Computed values

Compound	Space group	Theory	Remark	Alloy formation enthalpy from the P6/mmm parent compounds CaPt3Al2 and CaPd3Al2 [meV per atom]
Ca2Pd3Pt3Al4	Cmmm	TPSS	doubtful: it includes the strain energy of another functional's geometry	-9.842